Compound	Symmetry	Case	Method	Remark	Result	experiment
Ir3PtAl4	P4/mmm	-	rVV10	-	calculated band gap 0.0 eV	-
Mg2CdS2Se	Cmc21	-	PBEsol	-	lowest optical phonon at the zone centre (negative if imaginary) 49.53 cm⁻¹; mean electronic relative permittivity 4.979; long-wavelength refractive index (mean over directions) 2.231	-
SnGe	P-3m1	at 2 GPa	r²SCAN	-	lattice constant a 4.253 Å; lattice constant c 7.144 Å; density 5.678 g/cm³; mean distance to the nearest neighbour 2.592 Å; shortest distance from Sn to its first shell of neighbours 2.628 Å; longest distance from Sn to its first shell of neighbours 2.723 Å	-
CdAl4As4Te	R3m	on the lattice of CdAl4P4Te	mBEEF	-	calculated smallest direct gap 1.702 eV	-
BeOsSi	I4mm	-	r²SCAN	-	volume 11 Å³/atom	-
MgGa2SeSTe2	P1	-	r²SCAN	-	formation energy -0.8 eV/atom	-
inverse Heusler Fe2CoSi	F-43m	+1.5% biaxial strain in the (001) plane	HSE06	doubtful: the run may have ended in a false, metastable or unconverged electronic or spin state	density of states within about 0.2 eV of the Fermi level 0.505 states/eV per atom; spin polarisation near the Fermi level -51.35 %; largest spin moment on one atom 3.053 μB; energy relative to the unstrained cell -8.935 meV/atom; mean in-plane stress, positive in tension 0.581 GPa	-
Rb2CdF2I2	I4/mmm	-1.5% biaxial strain in the (001) plane	r²SCAN	-	lattice constant a 4.743 Å; lattice constant c 17.54 Å; density 4.840 g/cm³; mean distance to the nearest neighbour 2.693 Å; shortest distance from Rb to its first shell of neighbours 2.990 Å; longest distance from Rb to its first shell of neighbours 2.990 Å	-
Heusler MnCo2Sn	-	+2.25% shear strain between [110] and [001]	mBEEF	-	density of states within about 0.2 eV of the Fermi level 0.528 states/eV per atom; mean Fermi velocity 4.227 10⁵ m/s; spin polarisation near the Fermi level 0.76 %; largest spin moment on one atom 3.523 μB	unstrained MnCo2Sn (L2_1, Fm-3m): ordered moment = 3.6 μB (for Mn)
Li2TlPO4	I-42m	-	MACE-MPA-0 (machine-learned potential)	-	lowest optical phonon at the zone centre (negative if imaginary) 70.18 cm⁻¹	-
Ba2Cu3AgO4	C2/m	+2% uniaxial strain along [010], other dimensions held	DD-RSH-CAM+SOC	-	calculated band gap 3.6 eV	-
Ti2ZrNi	P4/mmm	-	HSE06	-	density of states within about 0.2 eV of the Fermi level 0.681 states/eV per atom; mean Fermi velocity 3.388 10⁵ m/s; shear modulus (Hill average) 58.14 GPa; Young's modulus (Hill average) 151.6 GPa; elastic constant C11 227.3 GPa; elastic constant C12 79.07 GPa	-